With hybrid DFT (HSE06), we obtain for RbYS2 (space group P-3m1, trigonal) an E_f of -2.01 eV atom⁻¹.
Calculations on SrAuSi (space group I-4m2, tetragonal) with r²SCAN+D3(BJ) yield an E_f of -0.67 eV atom⁻¹.
Calculations on PdPt3Te4 (space group C2/m) with DFT (PBEsol) yield an E_f of -0.25 eV atom⁻¹.
Calculations on Au2AgPdIn2 (space group C2, monoclinic) with hybrid DFT (HSE06) (remark: doubtful: the cells may differ in a second way, such as a distortion that only some of them made, so their differences needn't come from the stated change) yield an E_f of -0.26 eV atom⁻¹.
Calculations on Zn2Pb2AsP2Sb (space group C2) with hybrid DFT (HSE06) yield an E_f of -0.03 eV atom⁻¹.
With TM, we obtain for ZrNiB4 (space group Cmmm, orthorhombic) (remark: doubtful: it includes the strain energy of another functional's geometry) an E_f of -0.66 eV atom⁻¹.
Calculations on NbV2Rh3 (space group P4/mmm, tetragonal) with SCAN yield an E_f of -0.48 eV atom⁻¹.
With DFT (PBEsol), we obtain for BaAgSiGe2 (space group I4mm, tetragonal) an E_f of -0.38 eV atom⁻¹.
With PET-OMat-S (machine-learned potential), we obtain for AgAuIn2 (space group P-3m1) an E_f of -0.13 eV atom⁻¹.
Calculations on LiCuInAlTe3S (space group P1) with hybrid DFT (HSE06) yield an E_f of -0.71 eV atom⁻¹.
With DFT (r2SCAN), we obtain for Pt6SiGe (space group I-42m, tetragonal) an E_f of -0.40 eV atom⁻¹.
With DFT (PBEsol), we obtain for WCu5 (space group P-62m, hexagonal) an E_f of 0.25 eV atom⁻¹.
With DFT (r2SCAN), we obtain for BeHg3S4 (space group P-43m, cubic) an E_f of -0.44 eV atom⁻¹.
Calculations on Ti2Mo2S5Te3 (space group P3m1) with r²SCAN+D3(BJ) yield an E_f of -0.92 eV atom⁻¹.
With rSCAN, we obtain for MgScPtAg (space group F-43m) (remark: doubtful: it includes the strain energy of another functional's geometry) an E_f of -0.74 eV atom⁻¹.
Calculations on LaAg2Au2 (space group Immm, orthorhombic) with PET-OMat-S (machine-learned potential) yield an E_f of -0.44 eV atom⁻¹.